First-principles data

When gaseous ScCp2(OH) is calculated with PBE0-D3(BJ), the dipole moment of the molecule, μ is 1.32 D, the energy of the highest-lying occupied molecular orbital is -6.33 eV, the calculated energy difference between the LUMO and the HOMO is 5.04 eV, the ZPE is 476.2 kJ mol⁻¹, the S⦵(298 K) is 450 J/(mol K) and the strongest infrared absorption peak, harmonic wavenumber is 804 cm-1.
When an isolated pair of neutral Ar and K atoms (lowest electronic state found, positive if the K end is positive) is calculated with scalar-relativistic r2SCAN, the dipole moment at a separation of 0.45 Å is 1.81 D, the dipole moment at a separation of 0.5 Å is 1.34 D, the dipole moment at a separation of 0.6 Å is 0.61 D, the dipole moment at a separation of 0.7 Å is 0.27 D, the dipole moment at a separation of 0.8 Å is 0.33 D and the dipole moment at a separation of 0.9 Å is 0.31 D.